Computed values

Within transition-state theory on optB88-vdW//r2SCAN+rVV10 (no better than guessing on published processes), the initial uptake of dicarbonyl(methylcyclopentadienyl)(nitrosyl)molybdenum with no inhibitor on bare Mo(110) versus amorphous SiO2 with 4.1 OH per nm² (precursor at 10 Pa) (remark: r2SCAN+rVV10 missed its lab check on sticking probabilities; first steps on ideal surfaces, not a film's selectivity; one patch of a glass that a learned potential made; the limits are for a further step that takes 1 s or no time; the slab has a lower form; this approach missed its lab check on selectivity; uptake on Mo(110) may be too high) is found to have a lower limit of log10 of the uptake rate on Mo(110) over that on SiO2 (150 °C) of 0.0 and a upper limit of log10 of the uptake rate on Mo(110) over that on SiO2 (150 °C) of 11.1.